Calculated properties

[MACE-MPA-0 (machine-learned potential)] GeLi2Se3 (Cc, No. 9): volume per atom = 24.6 Å³ per atom
[vdW-DF] VCu (Pmma): volume per atom = 13.1 Å³ per atom
[r2SCAN+D3(BJ)] O5SSc2Sr3 (P4/mmm, No. 123): volume per atom = 16.0 Å³ per atom
[HISS] Al5MoPtTi (Pmm2, No. 25): volume per atom = 14.9 Å³ per atom